Calculated properties

| Formula | System | Method | Remark | ΔE<sub>B</sub>(Zr 3d5/2) relative to the substrate line [eV] |
|---|---|---|---|---|
| clean m-ZrO<sub>2</sub>(-111) | surface Zr atom (bonded to 5 O, and to F of the adsorbate; 1.0 Å below the adsorbate-free surface's top heavy atom) beside reacted NF3 (split into NO (with O from the slab, with no bond to the surface) and 3 × F (on Zr)), coverage = 0.75/nm2 | HSE06 ΔSCF on r2SCAN+rVV10 geometries | its lab check passed, but had no case like this; other products may be lower; less sure for a transition metal in a compound | 0.44 |